Simulation summary

amorphous In-Ga-Zn oxide (In:Ga:Zn = 1:3:6), Zn atom (bonded to 4 O; 2.79 Å from the defect) at interstitial H (charge -1; as a hydroxyl; nearest metals Zn at 2.5 Å, Zn at 2.5 Å, Zn at 2.6 Å, Zn at 2.8 Å and Zn at 3.0 Å) / HSE06 on r²SCAN geometries (remark: such values missed their lab check; a learned potential made the glass; it may ionize in a larger cell; metals trap two of the electrons, and in HSE06 such forms are almost never as stable as charge +1) / quadrupole coupling C_Q of ⁶⁷Zn: 34.0 MHz
amorphous phase of In-Ga-Zn-O with 1:1:2 cation stoichiometry, Zn atom (bonded to 4 O; 3.57 Å from the defect) at an O vacancy (charge 0; the missing O was bonded to 1 Ga and 2 Zn; nearest metals Ga at 1.5 Å, Zn at 1.6 Å, Zn at 2.0 Å, Zn at 3.5 Å and Zn at 3.6 Å) / HSE06 on r²SCAN geometries (remark: such values missed their lab check; a learned potential made the glass) / quadrupole coupling C_Q of ⁶⁷Zn: -15.8 MHz